Simulation summary

Pt on W's site in amorphous W2N, mean over sites / RPBE on r²SCAN geometries (remark: not checked against measurements; a learned potential made the glass; some hops end in hardly any well; sites were chosen for an easy hop of the host's atom) / barrier to hop into a neighbouring W vacancy 1.05 eV